Simulation summary

Within WC, RuPN (Pmn2₁) (remark: doubtful: it includes the strain energy of another functional's geometry) is found to have a RuN₂–RuP₂ mixing energy (Pnnm endmembers as reference) of -40.92 meV per atom.